Calculated properties

We ran HSE on cuprous aluminum tetrabromide (space group I-4) (remark: doubtful: two programs disagree under PBEsol) and found that its average nearest-neighbor distance ⟨d<sub>NN</sub>⟩ is 2.345 Å, its unit-cell parameter c is 10.53 Å and its average of the 4 shortest interatomic distances from the Al site is 2.317 Å.
We ran r²SCAN on La<sub>3</sub>Pt<sub>2</sub>CuIn<sub>3</sub> (space group P-62m) ([0001]–[1-100] shear strain: +3%) and found that its average nearest-neighbor distance ⟨d<sub>NN</sub>⟩ is 2.909 Å, its minimum distance from In to its nearest neighbors is 2.732 Å and its maximum distance from In to its first-shell neighbors is 3.538 Å.
When molybdenum oxide dibromide (space group C2/m) ((100) plane strained biaxially by +3.6%, remaining dimensions unchanged) is calculated with r2SCAN+rVV10, the average nearest-neighbor distance ⟨d<sub>NN</sub>⟩ is 2.275 Å, the minimum distance from O to its nearest neighbors is 1.951 Å and the maximum distance from O to its first-shell neighbors is 1.951 Å.
We ran HSE on BaMnSb<sub>2</sub>O<sub>8</sub> (space group C2/m) (in the unit cell of BaMnAs<sub>2</sub>O<sub>8</sub>) and found that its average nearest-neighbor distance ⟨d<sub>NN</sub>⟩ is 1.923 Å and its average of the 4 shortest interatomic distances from the Sb site is 1.878 Å.
We ran r²SCAN on HfNbCoSi<sub>2</sub> (space group C2/m) ((010) plane strained biaxially by +3%, remaining dimensions unchanged) and found that its average nearest-neighbor distance ⟨d<sub>NN</sub>⟩ is 2.447 Å, its minimum distance from Si to its nearest neighbors is 2.236 Å and its maximum distance from Si to its first-shell neighbors is 2.860 Å.
When Ag3InP2O8 (space group C2/m) (+3% biaxial strain in the (001) plane, other dimensions held) is calculated with HSE, the average nearest-neighbor distance ⟨d<sub>NN</sub>⟩ is 1.742 Å, the minimum distance from O to its nearest neighbors is 1.523 Å and the maximum distance from O to its first-shell neighbors is 1.559 Å.
When NbMoPt6 (space group P4/mmm) (-1.5% biaxial strain in the (001) plane, other dimensions held) is calculated with GGA-PBEsol, the average nearest-neighbor distance ⟨d<sub>NN</sub>⟩ is 2.744 Å, the minimum distance from Nb to its nearest neighbors is 2.744 Å and the maximum distance from Nb to its first-shell neighbors is 2.762 Å.
We ran r²SCAN on rhombohedral vanadium trioxide (uniaxial [11-20] strain of +3%, laterally clamped) and found that its average nearest-neighbor distance ⟨d<sub>NN</sub>⟩ is 1.977 Å, its minimum distance from O to its nearest neighbors is 1.972 Å and its maximum distance from O to its first-shell neighbors is 2.099 Å.